Computed values

According to LAK, MoVP₂F₂ [P-6m2] (remark: doubtful: it includes the strain energy of another functional's geometry) has an E_form of -0.8 eV atom⁻¹. According to r2SCAN meta-GGA, NbMo [Cmmm] has an E_form of -0.1 eV atom⁻¹. According to PBE+U, CaCoV₃O₁₀ [P-1] has an E_form of -2.3 eV atom⁻¹. At the r2SCAN meta-GGA level, Na₂F₃ [R-3c] (remark: doubtful: it includes the strain energy of another functional's geometry) shows an E_form of -2.2 eV atom⁻¹. At the DFT (PBE) level, W₃Fe [R-3m] shows an E_form of 0.1 eV atom⁻¹. According to DFT (PBE), SrSc2ZrO6 [P21/c] (remark: doubtful: it includes the strain energy of another functional's geometry) has an E_form of -3.2 eV atom⁻¹. According to AM05, rhombohedral LaAlO3 [R-3c] has an E_form of -3.4 eV atom⁻¹. In the lab, it shows a formation enthalpy of -1801.6 kJ/mol (perovskite, 298 K). According to PW91, Pb₅S₂Se₂Te [R-3m] (remark: doubtful: it includes the strain energy of another functional's geometry) has an E_form of -0.6 eV atom⁻¹. At the SevenNet-l3i5 (machine-learned potential) level, ordered Ga₀.₅Al₁.₅S₃ [R-3] shows an E_form of -0.9 eV atom⁻¹. According to PET-OMAD-S (machine-learned potential), Hf₃NbN₄ [Pm-3m] has an E_form of -1.7 eV atom⁻¹. According to DFT (PBEsol), MgAl2ZrO6 [P4/mmm] has an E_form of -2.8 eV atom⁻¹. At the DFT (PBE) level, MnFeCo2 [Cmm2] shows an E_form of 0.1 eV atom⁻¹.